Task: estimate the r2SCAN+rVV10 result for BeSiSb2 (space group I-42d, #122).
Answer: magnetic moment 0.00 μB/atom

Task: estimate the rev-vdW-DF2 result for As2Te (space group P-3m1, #164).
Answer: formation energy per atom 0.10 eV atom⁻¹

Task: estimate the r2SCAN+DMFT at 600 K with a fixed double counting, paramagnetic, with an assumed rate for phonons result for MnNiAl4 (space group I41/amd, #141) (double counting: fixed, bands: r2scan, kelvin: 600).
Answer: DMFT resistivity at 600 K 219 μΩ cm

Q: What does r2SCAN meta-GGA give for Pt2SnO6 (space group P-31m, #162)?
A: The formation energy per atom is -0.96 eV atom⁻¹.

Task: estimate the HSE06 hybrid DFT result for AgZnAuSiTe4 (space group I-4).
Answer: calculated minimum vertical gap between the valence and conduction bands 1.16 eV

Task: estimate the r2SCANh result for K2CdTiSe4 (space group I-42m, #121).
Answer: magnetic moment 0.00 μB/atom

Task: estimate the r2SCAN+U result for YCrTeO6 (space group P-31c).
Answer: bulk modulus 162 GPa

In the lab, CaSi2 (R-3m) shows a formation enthalpy of -151 kJ/mol.
Task: estimate the HSE06+D3 result for calcium disilicide (CaSi2) (space group P63/mmc, #194).
Answer: formation energy per atom -0.39 eV atom⁻¹